DFT results

Crystal, Space group, System, Theory, Remark, Result
"HF on an initially clean, non-crystalline HfO₂ surface", -, "coverage 0.84 per nm², reacted: split into F (on Hf) and H (on O), 1 F-H bond opened", ωB97M-V//r²SCAN+rVV10, "not checked against measurements; one small patch, and a learned potential made the glass; other products may be lower", reactive adsorption energy from the gas (negative if exothermic) -2.89 eV
pristine NiAl(110), -, "O atom (in C5CrO5; bonded to Cr, and to 2 Al and Ni of the surface) of reacted Cr(CO)6 (split into C5CrO5 (on Al and Ni) and CO (on Ni)), at a coverage of 1.08/nm²", r²SCAN ΔSCF on r²SCAN+rVV10 geometries, not checked against measurements; other products may be lower, "core-level O 1s binding-energy shift (relative to O bonded to C in gaseous Cr(CO)6, after adding the adsorbate-free surface's work function) -5.04 eV; initial-state part of the O 1s shift (relative to O bonded to C in gaseous Cr(CO)6, after adding the adsorbate-free surface's work function) -2.12 eV; final-state (screening) part of the O 1s shift (relative to O bonded to C in gaseous Cr(CO)6, after adding the adsorbate-free surface's work function) -2.92 eV"
gas-phase dissociative electron attachment e⁻ + AcOEt → OEt⁻ + CH3CO, -, parent molecule: ethyl acetate, PBE0-D3(BJ)//ωB97X-D3(BJ), not checked against measurements, thermochemical threshold energy at 0 K 2.61 eV
"tetragonal P42/nmc Hf₀.₅Zr₀.₅O₂ with La and Ta substituting 12.5% and 12.5% of the cations, respectively", -, "fully relaxed, single Hf₁₂Zr₁₂La₄Ta₄O₆₄ SQS", DFT (LDA), "the same calculation in r2SCAN+rVV10 missed its lab check; the polar phase is strongly distorted; the tetragonal cell is distorted, and is tetragonal only on average", energy relative to the polar Pca21 phase -37.3 meV per formula unit
the hcp Ru(0001) / 3 atomic planes of O-terminated rutile RuO2(100) / hcp Ru(0001) junction, -, "listed from the bottom up, matched at 12:5:12 surface cells, strained by up to 3%, close-packed rows parallel", RPBE, the same calculation in r2SCAN missed its lab check; an idealized interface; a layer is distorted or partly rebuilt; a lower structure may exist, work of adhesion (between the RuO2 and the upper Ru) 3.37 J/m²
a-Y₂O₃ on a-SiO₂, -, O atom (bonded to 1 Si at 1.65 Å and 2 Y at 2.25 to 2.28 Å; 1.0 Å into the amorphous Y2O3 from the interface) in a stack, DFT-HSE06, one small model of the interface, intrinsic-atomic-orbital (IAO) charge of O (ground state) -0.89 e
single interstitial Al atom in a-Mo₂C, -, "initially placed in the largest voids and relaxed, averaged over sites", DFT-r2SCAN, this method missed its lab check; a learned potential made the glass; some hops end in hardly any well; other atoms move most in some hops; single hops understate the barrier to diffusion, barrier of the easiest single hop 1.69 eV; solution energy at the easiest hop's saddle (against bulk Al) 2.54 eV
H/Si(100)-(2×1) at 1 ML coverage (one H on each dimerized Si), -, "gain peak (mostly the antisymmetric deformation of CH3 bonded to C) in the infrared difference spectrum (after less before, reacting groups only, field normal to the surface, 20 cm-1 line width) of the step Si-H* + Hf(NEtMe)4 → Si-NEtMe* + HfH(NEtMe)3, cell covering 1.2 square nanometres", r²SCAN+rVV10, the product may have lower forms, harmonic wavenumber 1475 cm-1
amorphous In-Ga-O with In:Ga = 3:1, -, "O atom (neighbours In at 2.05 Å (which has 4 O), In at 2.11 Å (6 O), In at 2.13 Å (4 O); 2.97 Å from the defect) at an O vacancy holding one H (charge -1; as H on metal; the missing O was bonded to 2 In and 1 Ga; nearest metals In at 2.0 Å, In at 2.0 Å, In at 3.4 Å, In at 3.4 Å and In at 3.5 Å)", DFT-r2SCAN, "such values missed their lab check; a learned potential made the glass; metals trap two of the electrons, and in HSE06 such forms are almost never as stable as charge +1", quadrupole coupling C_Q of ¹⁷O 5.28 MHz; field-gradient asymmetry η 0.34
the gas-phase dissociative ionization e⁻ + W(OH)4 → W(OH)3⁺ + OH + 2 e⁻, -, -, r²SCAN-D4//ωB97X-D3(BJ), not checked against measurements, thermochemical threshold energy at 0 K 10.82 eV
overlayer of NO on Si-terminated CoSi₂(111), -, 1.12 nm² of surface per periodic cell, rev-vdW-DF2, not checked against measurements; the surface itself rearranges, mean adsorption energy per adsorbate (negative if bound) (9.9 per nm²) -1.95 eV; mean adsorption energy per adsorbate (negative if bound) (10.8 per nm²) -1.88 eV; mean adsorption energy per adsorbate (negative if bound) (11.7 per nm²) -1.72 eV
Al3Ta, I4/mmm, "0.2 at.% excess Ta, D022 structure", RPBE + dilute-defect thermodynamics, the same calculation in r2SCAN missed its lab check on diffusion in compounds; a lower path may exist, "effective activation energy at 300 °C of diffusion by the divacancy, formation plus migration (along c) 6.32 eV"
B3 AlP, -, Ru_Al center, DFT-HSE06, less sure for a partly filled d or f shell, transition level above valence band (+1/0) 1.13 eV; transition level below conduction band (+1/0) 1.15 eV; transition level above valence band (0/-1) 1.81 eV; transition level below conduction band (0/-1) 0.48 eV
the reaction BCl3* → BCl2* + Cl* on Ir(111), -, -, optB88-vdW//rev-vdW-DF2, not checked against measurements, reaction energy (each species adsorbed separately) -0.45 eV
polar o-ZrO₂ with 6.25% of the cations replaced by Sc and 1.56% of the O sites left vacant as compensation, -, "(001)-oriented film at +1% biaxial strain, single Zr₃₀Sc₂O₆₃ special quasirandom structure", r²SCAN+rVV10, -, mean Born effective charge of Sc 3.95 e; mean Born effective charge of Zr 5.34 e; mean Born effective charge of O -2.67 e
beta-Si₃N₄, "P6₃/m, #176", "Auᵢ center, net magnetization 1 μB (q = 0), 0 μB (q = -1)", DFT-r2SCAN, such energies were too low in their lab check, vertical emission energy if radiative (electron capture at charge 0) 1.44 eV; vertical photoionization energy (electron release from charge -1) 3.09 eV; vertical emission energy if radiative (hole capture at charge -1) 1.89 eV; vertical photoionization energy (hole release from charge 0) 3.55 eV